Relaxed structures from a DFT study of these cases:
- a 2-atom Fe cluster on Cu(100)
- a single Fe adatom on Cu(100)
- a 3-atom Fe cluster on Cu(100)
- a 4-atom Fe cluster on Cu(100)
- a 5-atom Fe cluster on Cu(100)
- a 6-atom Fe cluster on Cu(100)

They can include metastable forms and reference structures, such as a clean host or a free molecule. Learned potentials proposed many of the starting structures, and made any amorphous part.

A slab (Cu80Fe6, net moment 19 μB), relaxed in r2SCAN+rVV10 with the first 32 atoms held:
86
Lattice="10.0709 0 0 0 10.0709 0 0 0 25.6" pbc="T T F"
Cu 0 0 2
Cu 2.518 0 2
Cu 5.035 0 2
Cu 7.553 0 2
Cu 0 2.518 2
Cu 2.518 2.518 2
Cu 5.035 2.518 2
Cu 7.553 2.518 2
Cu 0 5.035 2
Cu 2.518 5.035 2
Cu 5.035 5.035 2
Cu 7.553 5.035 2
Cu 0 7.553 2
Cu 2.518 7.553 2
Cu 5.035 7.553 2
Cu 7.553 7.553 2
Cu 1.259 1.259 3.78
Cu 3.777 1.259 3.78
Cu 6.294 1.259 3.78
Cu 8.812 1.259 3.78
Cu 1.259 3.777 3.78
Cu 3.777 3.777 3.78
Cu 6.294 3.777 3.78
Cu 8.812 3.777 3.78
Cu 1.259 6.294 3.78
Cu 3.777 6.294 3.78
Cu 6.294 6.294 3.78
Cu 8.812 6.294 3.78
Cu 1.259 8.812 3.78
Cu 3.777 8.812 3.78
Cu 6.294 8.812 3.78
Cu 8.812 8.812 3.78
Cu 2.504 0.002 5.57
Cu 5.023 0.001 5.573
Cu 2.499 2.541 5.557
Cu 5.029 2.537 5.553
Cu 7.55 2.515 5.561
Cu 10.064 2.511 5.56
Cu 0.022 5.017 5.558
Cu 2.531 5.048 5.577
Cu 5.038 5.046 5.578
Cu 7.555 5.021 5.571
Cu 0.018 7.546 5.553
Cu 7.555 7.54 5.573
Cu 2.528 7.555 5.577
Cu 5.036 7.553 5.569
Cu 7.549 10.066 5.56
Cu 10.067 10.067 5.56
Cu 1.211 1.267 7.347
Cu 3.732 1.315 7.295
Cu 6.285 1.271 7.322
Cu 8.819 3.73 7.35
Cu 8.867 6.25 7.298
Cu 6.288 8.804 7.343
Cu 8.825 8.801 7.324
Cu 8.783 1.228 7.366
Cu 1.268 3.786 7.375
Cu 3.783 3.812 7.372
Cu 6.286 3.769 7.363
Cu 1.293 6.3 7.372
Cu 3.814 6.331 7.404
Cu 6.286 6.298 7.371
Cu 1.25 8.803 7.36
Cu 3.78 8.803 7.368
Cu 4.927 0.154 8.995
Cu 7.708 7.446 9
Cu 2.425 0.049 9.059
Cu 7.526 2.445 9.128
Cu 2.514 2.529 9.089
Cu 10.056 2.501 9.095
Cu 5.031 2.555 9.131
Cu 7.6 4.944 9.065
Cu 0.011 5.031 9.091
Cu 0.042 7.548 9.136
Cu 7.497 10.015 9.14
Cu 10.002 10.042 9.131
Cu 2.528 5.046 9.153
Cu 5.051 5.02 9.163
Cu 2.501 7.57 9.159
Fe 5.261 7.783 9.473
Fe 6.455 6.232 10.808
Cu 3.837 6.362 10.808
Fe 3.702 8.976 10.804
Fe 5.922 0 11.116
Fe 7.547 8.449 11.118
Fe 5.411 7.938 12.067

A slab (Cu80Fe6, net moment 18.1 μB), relaxed in RPBE with the first 32 atoms held:
86
Lattice="10.3891 0 0 0 10.3891 0 0 0 26.409" pbc="T T F"
Cu 0 0 2.063
Cu 2.598 0 2.063
Cu 5.194 0 2.063
Cu 7.792 0 2.063
Cu 0 2.598 2.063
Cu 2.598 2.598 2.063
Cu 5.194 2.598 2.063
Cu 7.792 2.598 2.063
Cu 0 5.194 2.063
Cu 2.598 5.194 2.063
Cu 5.194 5.194 2.063
Cu 7.792 5.194 2.063
Cu 0 7.792 2.063
Cu 2.598 7.792 2.063
Cu 5.194 7.792 2.063
Cu 7.792 7.792 2.063
Cu 1.299 1.299 3.9
Cu 3.896 1.299 3.9
Cu 6.493 1.299 3.9
Cu 9.091 1.299 3.9
Cu 1.299 3.896 3.9
Cu 3.896 3.896 3.9
Cu 6.493 3.896 3.9
Cu 9.091 3.896 3.9
Cu 1.299 6.493 3.9
Cu 3.896 6.493 3.9
Cu 6.493 6.493 3.9
Cu 9.091 6.493 3.9
Cu 1.299 9.091 3.9
Cu 3.896 9.091 3.9
Cu 6.493 9.091 3.9
Cu 9.091 9.091 3.9
Cu 2.593 0.001 5.737
Cu 0.007 2.595 5.743
Cu 2.586 2.597 5.73
Cu 5.199 2.592 5.732
Cu 7.814 2.586 5.733
Cu 2.576 5.206 5.733
Cu 5.19 5.201 5.732
Cu 7.803 5.195 5.73
Cu 10.383 5.197 5.743
Cu 2.582 7.808 5.741
Cu 5.189 7.803 5.733
Cu 7.796 7.791 5.737
Cu 10.382 7.793 5.745
Cu 0.007 10.388 5.745
Cu 5.2 10.378 5.733
Cu 7.807 10.373 5.741
Cu 3.895 1.289 7.544
Cu 6.524 1.268 7.543
Cu 3.857 3.899 7.517
Cu 6.532 3.893 7.517
Cu 3.866 6.524 7.543
Cu 6.494 6.503 7.544
Cu 1.333 1.319 7.609
Cu 9.115 1.287 7.585
Cu 1.3 3.904 7.596
Cu 9.089 3.888 7.596
Cu 1.275 6.506 7.585
Cu 9.056 6.473 7.609
Cu 1.307 9.12 7.6
Cu 3.902 9.108 7.596
Cu 6.488 9.073 7.596
Cu 9.082 9.061 7.6
Cu 5.223 2.607 9.211
Cu 5.166 5.185 9.21
Cu 0.022 0.002 9.365
Cu 0.045 2.601 9.377
Cu 7.88 2.562 9.425
Cu 2.509 5.229 9.425
Cu 10.345 5.191 9.377
Cu 5.202 7.824 9.442
Cu 10.368 7.79 9.365
Cu 2.566 7.858 9.374
Cu 7.823 10.324 9.374
Cu 5.188 10.357 9.441
Cu 2.638 0.075 9.454
Cu 2.63 2.648 9.49
Cu 7.76 5.144 9.49
Cu 7.752 7.716 9.454
Fe 6.534 1.254 11.092
Fe 3.856 6.537 11.093
Fe 4.302 1.67 11.245
Fe 6.34 3.638 11.194
Fe 4.051 4.153 11.192
Fe 6.088 6.122 11.245

A slab (Cu80Fe6, net moment 17.9 μB), relaxed in RPBE with the first 32 atoms held:
86
Lattice="10.3891 0 0 0 10.3891 0 0 0 26.409" pbc="T T F"
Cu 0 0 2.063
Cu 2.598 0 2.063
Cu 5.194 0 2.063
Cu 7.792 0 2.063
Cu 0 2.598 2.063
Cu 2.598 2.598 2.063
Cu 5.194 2.598 2.063
Cu 7.792 2.598 2.063
Cu 0 5.194 2.063
Cu 2.598 5.194 2.063
Cu 5.194 5.194 2.063
Cu 7.792 5.194 2.063
Cu 0 7.792 2.063
Cu 2.598 7.792 2.063
Cu 5.194 7.792 2.063
Cu 7.792 7.792 2.063
Cu 1.299 1.299 3.9
Cu 3.896 1.299 3.9
Cu 6.493 1.299 3.9
Cu 9.091 1.299 3.9
Cu 1.299 3.896 3.9
Cu 3.896 3.896 3.9
Cu 6.493 3.896 3.9
Cu 9.091 3.896 3.9
Cu 1.299 6.493 3.9
Cu 3.896 6.493 3.9
Cu 6.493 6.493 3.9
Cu 9.091 6.493 3.9
Cu 1.299 9.091 3.9
Cu 3.896 9.091 3.9
Cu 6.493 9.091 3.9
Cu 9.091 9.091 3.9
Cu 0.016 0.017 5.734
Cu 2.604 0.006 5.748
Cu 5.189 0.002 5.736
Cu 7.796 0.012 5.731
Cu 0.008 2.596 5.739
Cu 2.594 2.591 5.746
Cu 5.186 2.58 5.742
Cu 7.791 2.584 5.738
Cu 0.01 5.192 5.731
Cu 2.593 5.193 5.739
Cu 5.179 5.185 5.738
Cu 7.782 5.187 5.737
Cu 0.016 7.804 5.729
Cu 2.6 7.799 5.737
Cu 5.181 7.79 5.734
Cu 7.791 7.796 5.735
Cu 6.474 3.859 7.548
Cu 9.096 3.883 7.55
Cu 6.453 6.49 7.545
Cu 9.112 6.492 7.512
Cu 6.483 9.099 7.539
Cu 9.115 9.125 7.536
Cu 1.298 1.323 7.611
Cu 3.92 1.279 7.616
Cu 6.502 1.276 7.604
Cu 9.093 1.311 7.597
Cu 1.28 3.912 7.599
Cu 3.881 3.88 7.579
Cu 1.297 6.502 7.579
Cu 3.888 6.49 7.591
Cu 1.312 9.109 7.585
Cu 3.914 9.084 7.601
Cu 7.78 5.179 9.231
Cu 7.843 7.815 9.23
Cu 0.017 0.035 9.368
Cu 2.624 -0.001 9.37
Cu 2.596 2.606 9.373
Cu 5.194 2.558 9.411
Cu 10.364 2.664 9.433
Cu 5.111 5.14 9.405
Cu 2.569 5.198 9.372
Cu 0.01 5.266 9.449
Cu 0.011 7.832 9.374
Cu 2.581 7.79 9.367
Cu 5.151 7.783 9.447
Cu 7.828 10.374 9.422
Cu 7.794 2.536 9.452
Cu 5.253 10.341 9.472
Fe 6.572 6.411 11.036
Fe 6.53 3.934 11.185
Fe 8.872 4.167 11.203
Fe 8.887 6.671 11.193
Fe 6.765 8.803 11.157
Fe 7.636 5.367 12.85
